Al4NPAs2 (Pmm2), S substituting for N, 1 in 4 by r²SCAN → DOS within ~0.4 eV of EF 0.088 states/eV per atom
Al3Co (P42/mnm, No. 136), neutral aluminum-on-cobalt antisite defect (Al_{Co}), 32-site supercell, μ_Al at the Al-rich limit by SevenNet-0 (machine-learned potential) → formation enthalpy 0.13 eV
Y5Pd4In (P4/mmm), (101) surface, 3.4 Å film by HSE → DOS within ~0.2 eV of EF 0.741 states/eV per atom
Hf5Te4 (I4/m), Y substituting for Hf (12-fold site), 20% Y by r²SCAN → length of lattice vector a 11.06 Å, c-axis lattice parameter 3.737 Å, average bond length at the dopant site (12 nearest neighbors) 3.237 Å, volume change per atom 5.040 %
ordered KCu2NbTe0.5Se3.5 (Cm, No. 8), distant dopant pair by rev-vdW-DF2 → calculated largest Eg near the Fermi energy 1.373 eV, calculated ε(lowest unoccupied) − ε(highest occupied) 1.373 eV
Cu5Si (P-62m, No. 189), (10-10)-oriented surface, 7.6 Å thick film by r²SCAN (remark: doubtful) → WF 4.46 eV
Mg5Ni (P4/mmm, No. 123), (110)-oriented surface, 6.6 Å thick film by r²SCAN (remark: doubtful) → DOS within ~0.2 eV of EF 0.542 states/eV per atom
InBP2 (P3m1), Ga substituting for In (site 1 of 2), 1 in 8 by HSE → DOS within ~0.4 eV of EF 0.043 states/eV per atom